Within r2SCAN + T-matrix and Boltzmann transport, the point defect Pt_Si in 3C-SiC (defect charge +1, spin moment 1 μB, 1×10²⁰ defects per cm³, 300 K, BTE-RTA, phonon-electron scattering not included) (remark: this method missed its lab check on dopants that give free carriers; the defect's scattering is probably a little low; leaves out scattering by the defect's spin or reorientation; rough, as its electronic state depends on the k-points; sensitive to a small gap between the defect's levels) is found to have a phonon frequency (below which 50% of the heat is carried) of 8.9 THz and a phonon mean free path (below which 50% of the heat is carried) of 38 nm.